ordered In0.75Al0.25As (space group #215), Ti_In center, atomically ordered alloy by HSE06 (remark: this method missed its lab check on levels) => zero phonon line (electron capture at charge +1) 0.66 eV